freestanding HfO2 membrane with (111) faces and 2 cation layers, derived from the monoclinic P21/c polymorph, 49 Å² surface cell, 4 × (one O swapped for 2 F) on each of the top and bottom faces / one-shot HSE06 on r2SCAN+rVV10 orbitals and geometries (remark: not checked against measurements; it may have no barrier to the lower form; only metastable; the k-mesh can miss a band edge) / average bulk-based EA of the two surfaces: 5.13 eV
freestanding ZrO2 membrane with (011) faces and 8 cation layers, derived from the monoclinic P21/c polymorph, 1 HCl adsorbed on each surface per 38 Å² cell / r2SCAN+rVV10 (remark: not checked against measurements; sensitive to the arrangement of H; the k-mesh can miss a band edge) / average bulk-based EA of the two surfaces: 3.86 eV
unsupported 8-cation-layer (110) slab cleaved from ferroelectric o-Hf0.5Zr0.5O2 (Pca21), polarization along c, alternating Hf and Zr planes, 1 O per 37 Å² cell on each surface replaced by 2 F each / HSE06 on r2SCAN+rVV10 geometries (remark: not checked against measurements; the k-mesh can miss a band edge) / average bulk-based EA of the two surfaces: 3.40 eV
free-standing (10-10) film of 3 cation layers cut from hexagonal (P-3m1) La2O3, Miller indices referred to a 3.9 × 3.9 × 6.1 Å cell, clean surface / HSE06 on r2SCAN+rVV10 geometries (remark: not checked against measurements; the k-mesh can miss a band edge) / average bulk-based EA of the two surfaces: 0.76 eV
isolated slab of 2 cation layers cleaved from bulk rutile TiO2 (P42/mnm) along the (101) plane, unpassivated / one-shot HSE06 on r2SCAN+rVV10 orbitals and geometries (remark: not checked against measurements; one-shot gaps come out too wide in this compound; the k-mesh can miss a band edge) / average bulk-based EA of the two surfaces: 3.42 eV